Calculated properties

* tetragonal scheelite BiVO4 (I41/a), Cr substituting for V, 1 in 4: PBEsol (remark: doubtful: the cell isn't fully relaxed) substitution energy 2.4 eV